First-principles data

- rock salt Al0.75Sc0.25N with As on 4.17% of the anion sites, fully relaxed Al36Sc12N46As2 supercell, one special quasi-random structure: r²SCAN+rVV10 ECN of As 5.9, average bond length l_av of As 2.366 Å